Within GGA-PBEsol, the (11-20) surface of anti-CdCl2-type Cs2O [R-3m] (6.2 Å film) is found to have an electron affinity of 1.55 eV. As measured, Cs2O (R-3m) has an electron affinity of 0.6 eV (n-type).
Within HSE06@PBE, a (100) film of HfO2 (hafnium oxide) (~10 Å thick, outermost O replaced by S) is found to have an electron affinity of 4.54 eV.
Within LDA, the (010) surface of AlNbO4 [Cmmm] (12.9 Å film) is found to have an electron affinity of 5.82 eV.
Within GGA-PBE, the (11-20) facet of ordered In0.4Ga0.4Al0.2Sb [R3m, no. 160] (9.0-Å-thick slab) is found to have an electron affinity of 3.90 eV.
The (11-20) facet of ordered Mg0.5Zn0.5O [P3m1, no. 156] (8.2-Å-thick slab) was studied in PBE+D3, where its electron affinity equals 3.29 eV.
Within GGA-PBEsol, a sheet of PdPtBr2Cl2 (remark: doubtful) is found to have an electron affinity of 4.84 eV.
The (11-20) surface of HfSiC2 [P63mc] (8.4 Å film) was studied in GGA-PBEsol, where its electron affinity equals 3.14 eV.
Within r²SCAN, the (100) facet of orthorhombic perovskite strontium hafnate [Pnma, no. 62] (5.8-Å-thick slab) is found to have an electron affinity of 1.44 eV.
The (110) facet of chalcopyrite silver gallium sulfide [I-42d, no. 122] (6.0-Å-thick slab) was studied in LDA, where its electron affinity equals 4.44 eV.
The (10-10) facet of 2H-germanium (d_slab = 6.9 Å, hydrogen termination) was studied in GGA-PBEsol, where its electron affinity equals 3.57 eV.
The (001) surface of NiNbO4 [P2/c] (5.0 Å film) was studied in GGA-PBEsol, where its electron affinity equals 6.15 eV.
The (11-20) facet of InBP2 [P3m1, no. 156] (3.7-Å-thick slab) was studied in WC, where its electron affinity equals 4.46 eV.
Within HSE, the (010) facet of MgMnS2 [Cm, no. 8] (5.5-Å-thick slab) (remark: not the ground state) is found to have an electron affinity of 3.21 eV.
Within GGA-PBEsol, the (11-20) facet of w-aluminum nitride (9.3-Å-thick slab) is found to have an electron affinity of 2.89 eV. When AlN (wurtzite, P63mc) is measured, the electron affinity is 1.9 eV (298 K).
The (110) facet of cubic boron arsenide (15.2-Å-thick slab) was studied in r²SCAN, where its electron affinity equals 4.75 eV.
A sheet of ordered W0.5Mo0.5SSe [Pm, no. 6] (thickness 1 layer) was studied in PBE0@PBE, where its electron affinity equals 3.07 eV.